Calculated properties

Li2FeVO4 [P1, #1] / r²SCAN+U / E_f: -2.21 eV atom⁻¹
CuZnP [F-43m] / HSE06 / ε(0): 31.9
MoP4 [C2/c, #15] / r2SCAN / volume per atom: 16.3 Å3/atom
PaNi5H [F-43m, #216] / r2SCAN / volume per atom: 11.7 Å3/atom